First-principles data

Crystal; Symmetry; Method; Result
C10H10BiBr5N2; P-1; r2SCAN+rVV10; "field gradient Vzz (Bi) -3.56 ×10²¹ V/m²; field gradient's asymmetry (Bi) 0.81; quadrupole coupling size (Bi) 36.4 MHz; highest NQR line (Bi) 5.73 MHz"
Sr2SiSe4; Pnma, no. 62; r2SCAN+rVV10; "field gradient Vzz (Si) -0.38 ×10²¹ V/m²; field gradient's asymmetry (Si) 0.35"
Sr2O(CN2); R-3m, no. 166; r2SCAN meta-GGA; "field gradient Vzz (Sr) 3.06 ×10²¹ V/m²; field gradient's asymmetry (Sr) 0.00; quadrupole coupling size (Sr) 22.6 MHz; highest NQR line (Sr) 3.76 MHz; field gradient Vzz (C) -4.14 ×10²¹ V/m²; field gradient's asymmetry (C) 0.00"
Ag5Fe2F12 (silver iron fluoride); C2/m, no. 12; r2SCAN+U; "field gradient Vzz (Fe) -8.52 ×10²¹ V/m²; field gradient's asymmetry (Fe) 0.72"
LiAmSe2 (lithium americium selenide); R-3m, no. 166; r2SCAN meta-GGA; "field gradient Vzz (Li) 0.02 ×10²¹ V/m²; field gradient Vzz (Se) 0.61 ×10²¹ V/m²; field gradient's asymmetry (Se) 0.00"
ZrTeS; R3m, no. 160; r2SCAN+rVV10; "field gradient Vzz (S) 0.48 ×10²¹ V/m²; field gradient's asymmetry (S) 0.00; quadrupole coupling size (S) 0.803 MHz; highest NQR line (S) 0.402 MHz"
AcTh2GeN5; I4/mcm, no. 140; r2SCAN meta-GGA; "field gradient Vzz (Ge) -4.16 ×10²¹ V/m²; field gradient's asymmetry (Ge) 0.00; quadrupole coupling size (Ge) 19.7 MHz; highest NQR line (Ge) 3.28 MHz"
La-Co-Ga compound LaCo4Ga8; I4/mmm, no. 139; r2SCAN meta-GGA; "field gradient Vzz (La) 8.21 ×10²¹ V/m²; field gradient's asymmetry (La) 0.00; quadrupole coupling size (La) 40.9 MHz; highest NQR line (La) 8.77 MHz; field gradient Vzz (Co) 1.45 ×10²¹ V/m²; field gradient's asymmetry (Co) 0.41"
GePTe; Pnna, no. 52; r2SCAN+rVV10; "field gradient Vzz (P) -7.40 ×10²¹ V/m²; field gradient's asymmetry (P) 0.38; field gradient Vzz (Te) -57.5 ×10²¹ V/m²; field gradient's asymmetry (Te) 0.21"
Sc-Mn-Pd compound Sc2MnPd5; Pbam, no. 55; r2SCAN meta-GGA; "field gradient Vzz (Sc) -0.59 ×10²¹ V/m²; field gradient's asymmetry (Sc) 0.48; quadrupole coupling size (Sc) 3.14 MHz; highest NQR line (Sc) 0.656 MHz; field gradient Vzz (Mn) 2.90 ×10²¹ V/m²; field gradient's asymmetry (Mn) 0.46"
SrAu4; C2/m; r2SCAN meta-GGA; "field gradient Vzz (Sr) 5.18 ×10²¹ V/m²; field gradient's asymmetry (Sr) 0.82; quadrupole coupling size (Sr) 38.2 MHz; highest NQR line (Sr) 6.00 MHz"
NaTl(SeO4)2; C2/m; r2SCAN meta-GGA; "field gradient Vzz (Na) -0.95 ×10²¹ V/m²; field gradient's asymmetry (Na) 0.40; quadrupole coupling size (Na) 2.39 MHz; highest NQR line (Na) 1.22 MHz; field gradient Vzz (Tl) -5.19 ×10²¹ V/m²; field gradient's asymmetry (Tl) 0.63"
MoSi2-type Ti2Zn; I4/mmm; r2SCAN meta-GGA; "field gradient Vzz (Ti) 0.82 ×10²¹ V/m²; field gradient's asymmetry (Ti) 0.00; quadrupole coupling size (Ti) 4.89 MHz; highest NQR line (Ti) 1.05 MHz; field gradient Vzz (Zn) -1.36 ×10²¹ V/m²; field gradient's asymmetry (Zn) 0.00"
Zr-Pd-Au compound ZrPdAu2; Pmmn, no. 59; r2SCAN meta-GGA; "field gradient Vzz (Zr) 3.02 ×10²¹ V/m²; field gradient's asymmetry (Zr) 0.85; quadrupole coupling size (Zr) 12.8 MHz; highest NQR line (Zr) 3.48 MHz; field gradient Vzz (Pd) 7.50 ×10²¹ V/m²; field gradient's asymmetry (Pd) 0.88"
CsCd(NO2)3; R3, no. 146; r2SCAN meta-GGA; "field gradient Vzz (N) -10.7 ×10²¹ V/m²; field gradient's asymmetry (N) 0.31; quadrupole coupling size (N) 5.31 MHz; highest NQR line (N) 4.39 MHz"
Zr3RhO (zirconium rhodium oxide); Cmcm, no. 63; r2SCAN meta-GGA; "field gradient Vzz (Rh) 12.3 ×10²¹ V/m²; field gradient's asymmetry (Rh) 0.52; field gradient Vzz (O) -1.22 ×10²¹ V/m²; field gradient's asymmetry (O) 0.24; quadrupole coupling size (O) 0.755 MHz; highest NQR line (O) 0.224 MHz"